{"formula": "Al2O3 on As-terminated In0.5Ga0.5As(001)", "case": "As on Ga's site with added H (charge +1; 8.8 Å into the In0.5Ga0.5As from the interface; nearest its centre are As at 1.0 Å, H at 1.0 Å and As at 2.5 Å) in a stack", "xc": "PBEsol on HSE06 geometries", "remark": "atoms' shifts narrowly missed their lab check; one small model of the interface; the alloy is an ordered stand-in", "In 3d ΔBE due to the defect (initial state, single atom, r = 4.9 Å from the defect centre) [eV]": 0.16, "Ga 2p ΔBE due to the defect (initial state, single atom, r = 5.0 Å from the defect centre) [eV]": 0.17}
{"formula": "Al2O3/In-terminated InP(001)", "case": "In dangling bond (backed by two P and one O) (charge +1; 0.6 Å into the InP from the interface; nearest its centre are In at 0.0 Å, O at 2.1 Å and O at 2.3 Å) in a stack", "xc": "PBEsol on HSE06 geometries", "remark": "atoms' shifts narrowly missed their lab check; one small model of the interface; the defect has rebonded away from its first site", "In 3d ΔBE due to the defect (initial state, single atom, r = 0.0 Å from the defect centre) [eV]": 0.89, "O 1s ΔBE due to the defect (initial state, single atom, r = 2.1 Å from the defect centre) [eV]": 0.46, "O 1s ΔBE due to the defect (initial state, single atom, r = 2.3 Å from the defect centre) [eV]": 0.65, "P 2p ΔBE due to the defect (initial state, single atom, r = 2.5 Å from the defect centre) [eV]": 0.43, "P 2p ΔBE due to the defect (initial state, single atom, r = 2.6 Å from the defect centre) [eV]": 0.65, "Al 2p ΔBE due to the defect (initial state, single atom, r = 2.9 Å from the defect centre) [eV]": 0.44}